Calculated properties

Task: estimate the r2SCAN+U result for rhombohedral Sc2AlMoO6 (space group R3).
Answer: Pugh's ductility index (B/G) 2.27, compressional wave velocity 8.31 km/s, transverse sound velocity 4.38 km/s, mean sound velocity v_m 4.89 km/s, Debye temperature 658 K and minimum lattice contribution to the thermal conductivity 1.9 W m-1 K-1

Q: What does r2SCAN+rVV10 give for Ca3Y3MgSe8 (space group R-3m)?
A: The Ca 3d projected DOS at the Fermi level (states/eV per Ca atom) is 0.26, the Y 4d projected DOS at the Fermi level (states/eV per Y atom) is 0.64 and the Se 4p projected DOS at the Fermi level (states/eV per Se atom) is 0.025.

Q: What does r2SCAN+U give for orthorhombic U2O2Cl4F (space group Cmmm)?
A: The size of the Cl NMR quadrupolar coupling C_Q is 12.3 MHz, the max. NQR freq. (Cl) is 6.42 MHz, the electric field gradient V_zz at F is 7.31 ×10²¹ V/m² and the (V_xx − V_yy)/V_zz at the F site is 0.09.

Q: What does r2SCAN give for rhombohedral SrAg4As2 (space group R-3m)?
A: The electron occupation of the 4d subshell per silver atom is 9.9, the band center ε_4d − E_F of occupied Ag states is -5.04 eV, the electron occupation of the 4s subshell per arsenic atom is 1.8, the band center ε_4s − E_F of occupied As states is -11.21 eV, the electron occupation of the 4p subshell per arsenic atom is 4.4 and the band center ε_4p − E_F of occupied As states is -3.01 eV.